HfZrSc₂Ga₄Sb₄ (I4mm, #107) by PET-OMAD-S (machine-learned potential) → elastic constant C11 187.2 GPa, elastic constant C12 13.43 GPa, elastic constant C13 52.06 GPa, elastic constant C33 107.8 GPa, elastic constant C44 -14.55 GPa, highest zone-centre vibration of the computed cell 252.0 cm⁻¹